First-principles data

RPBE predicts that Ag diffusion along the coincidence interface of Cu(111) with β-Si3N4(0001) (matched at 9:1 surface cells, rotated by 0°, Si3N4 strained by -0.3% and -0.3%) (remark: the same calculation in r2SCAN missed its lab check; an idealized interface) has a migration energy of the substitutional silver–copper vacancy complex along [-101] of 1.01 eV and a migration energy of the substitutional silver–copper vacancy complex along [1-21] of 1.01 eV.